PET-OMat-S (machine-learned potential) predicts that In$_3$Al$_4$P$_4$As$_3$ (R3m, rhombohedral) (at p = 3 GPa) has a lowest zone-centre optic mode frequency (negative when imaginary) of 31.11 cm-1.
PBEsol predicts that Ca$_2$AsP$_7$ (P1, triclinic) has a lowest zone-centre optic mode frequency (negative when imaginary) of 63.82 cm-1.
PET-OMat-S (machine-learned potential) predicts that Fe6Al3VSi2 (Cmmm) (+1.6% uniaxial strain along [001], other dimensions held) has a lowest zone-centre optic mode frequency (negative when imaginary) of 181.4 cm-1.
PBEsol predicts that Co$_5$Al$_4$Ge (P4/mmm, tetragonal) has a lowest zone-centre optic mode frequency (negative when imaginary) of 91.26 cm-1.
r²SCAN+D3(BJ) gives 3R-molybdenum disulphide (R3m, rhombohedral) (uniaxial [1$\bar{1}$00] strain of +2%) a lowest zone-centre optic mode frequency (negative when imaginary) of 285.0 cm-1.
EAM (force field) predicts that Ti$_2$Pt$_3$ (C2/m, monoclinic) has a lowest zone-centre optic mode frequency (negative when imaginary) of 92.86 cm-1.
HSE06 predicts that RuPtCuAl$_3$ (Amm2, orthorhombic) has a lowest zone-centre optic mode frequency (negative when imaginary) of 69.17 cm-1.
PBEsol gives In$_2$GaAlP$_3$Sb (Cm, monoclinic) ((001) plane strained biaxially by +2%, remaining dimensions unchanged) a lowest zone-centre optic mode frequency (negative when imaginary) of 59.38 cm-1.
rVV10 predicts that Sb$_3$Se$_2$ (I4/mmm, tetragonal) has a lowest zone-centre optic mode frequency (negative when imaginary) of -77.00 cm-1.
SevenNet-0 (machine-learned potential) gives SrAg$_2$P$_2$ (I4/mmm, tetragonal) a lowest zone-centre optic mode frequency (negative when imaginary) of 55.27 cm-1.
r²SCAN+D3(BJ) predicts that InGa$_3$Te$_3$Se (P3m1, trigonal) ((0001) plane strained biaxially by +1.5%, remaining dimensions unchanged) has a lowest zone-centre optic mode frequency (negative when imaginary) of 15.37 cm-1.
PBEsol gives RuAu (P4/nmm, tetragonal) (using the NiAu cell parameters) a lowest zone-centre optic mode frequency (negative when imaginary) of 137.8 cm-1.
PBEsol predicts that HgAlTlSnBr4 (Cm) has a lowest zone-centre optic mode frequency (negative when imaginary) of 27.08 cm-1.
r2SCAN gives K2CaH3F (Immm) a lowest zone-centre optic mode frequency (negative when imaginary) of 71.81 cm-1.
PBEsol predicts that InGa$_2$P$_3$ (P6$_3$mc, hexagonal) has a lowest zone-centre optic mode frequency (negative when imaginary) of 39.20 cm-1, a κ$_l$,avg (300 K) of 39.51 W/(m K), a 300 K lattice thermal conductivity (LTC) transverse to the c axis of 44.40 W/(m K) and an average κ$_L$ at 300 K (isotopically pure) of 41.18 W/(m K).
r2SCAN gives In$_2$Al$_3$As$_3$P$_2$ (Imm2, orthorhombic) (at p = 6 GPa) a lowest zone-centre optic mode frequency (negative when imaginary) of 50.08 cm-1, a ⟨ε$_∞$⟩ of 8.564 and a long-wavelength index of refraction (isotropic average) of 2.926.